[r2SCAN+rVV10+SOC] monoclinic ZrTiN2 in P2/m, monoclinic, substitutional hafnium on the zirconium site (site 3 of 3), 25% Hf doping: DOS within ~0.4 eV of EF = 0.366 states/eV per atom
[PBE] MnP-type platinum monogermanide, (010) face, 5.6 Å thin film: DOS within ~0.4 eV of EF = 0.470 states/eV per atom
[PBEsol] monoclinic ZrHf2C3 in C2/m, monoclinic: DOS within ~0.4 eV of EF = 0.151 states/eV per atom
[PBEsol] Si5C4Ge in Cm: DOS within ~0.4 eV of EF = 0.084 states/eV per atom